DFT results

crystal & space group & system & theory & remark & result \\
\hline
hexagonal La2O3 & P-3m1 & vacancy of La next to interstitial H, in its lowest form at each charge & HSE06 hybrid DFT & the pair may not be bound; an unsure charge correction; not checked against measurements & d(E$_{T}$ − E$_{V}$)/dp, -2/-4 level 38 meV/GPa; ∂(E$_{CBM}$ − ε(-2/-4))/∂P -33 meV/GPa \\
rhombohedral LaAlO$_{3}$ & No. 167 & O vacancy defect (Vac$_{\mathrm{O}}$), lowest-energy configuration for each charge state & HSE06 hybrid DFT & rough, as the host's stress is far from linear; not checked against measurements & d(E$_{T}$ − E$_{V}$)/dp, +2/+1 level -6 meV/GPa; ∂(E$_{CBM}$ − ε(+2/+1))/∂P -3 meV/GPa \\
alpha-quartz SiO$_{2}$ & - & Be atom occupying a Si lattice site (Be$_{\mathrm{Si}}$), lowest-energy configuration for each charge state & HSE06 hybrid DFT & the spin is unsure; depends on the cell's size; not checked against measurements & d(E$_{T}$ − E$_{V}$)/dp, 0/-1 level -20 meV/GPa; ∂(E$_{CBM}$ − ε(0/-1))/∂P 125 meV/GPa \\